{"compound": "K3Mg2CdH9", "space_group": "P-3m1", "method": "DFT-r2SCAN", "formation energy from the elements [eV per atom]": -0.27}
{"compound": "InSbS", "space_group": "Cm", "method": "r²SCAN+rVV10", "DOS-weighted average of E − E_VBM over occupied Sb 5p states [eV]": -2.54, "3p-projected electron count per S site in the occupied bands": 4.7, "DOS-weighted average of E − E_VBM over occupied S 3p states [eV]": -2.70}
{"compound": "sodium tantalum nitride NaTa₃N₅", "space_group": "Cmcm", "method": "DFT-HSE06", "computed SOC-corrected band gap [eV]": 0.00}
{"compound": "yttrium indium carbide Y₂InC", "space_group": "R3̄m", "method": "DFT-r2SCAN", "bare intraband plasma frequency ħω_p [eV]": 3.38, "lowest principal unscreened plasma frequency [eV]": 1.96, "lowest plasmon energy [eV]": 12.25, "percentage of solar radiation absorbed by an opaque slab [%]": 51, "daylight transmission at 10 nm thickness [%]": 40, "width of the hyperbolic region [eV]": 0.00}
{"compound": "cobalt platinum germanide CoPtGe₂", "space_group": "P2₁/m", "method": "DFT-r2SCAN", "⟨ε_2^inter⟩ (800–2500 nm)": 19}
{"compound": "Rh-Cu compound Rh₅Cu", "space_group": "P4/mmm", "method": "DFT-r2SCAN", "absorption cross section per unit volume of a small sphere in water from 400 to 700 nm [μm²/μm³]": 7.5, "absorption cross section per unit volume of a small sphere in water from 700 to 1350 nm [μm²/μm³]": 1.6}
{"compound": "Sr-Ir-In compound Sr₂Ir₂In", "space_group": "C2/c", "method": "DFT-r2SCAN", "⟨ε_2^inter⟩ (800–2500 nm)": 20}
{"compound": "Pb(OH)At", "space_group": "Pnma", "method": "DFT-r2SCAN", "formation energy from the elements [eV per atom]": -0.97}